Sr2Ni3CuSi2 in P3m1, (0001) surface, ending in Sr over Ni; DFT (r2SCAN); work function φ: 3.28 eV
La5Si3O13 in P63/m, (10-11) surface, ending in half a plane of O over La, O, half a plane of O and LaSiO; DFT (r2SCAN); work function φ: 2.87 eV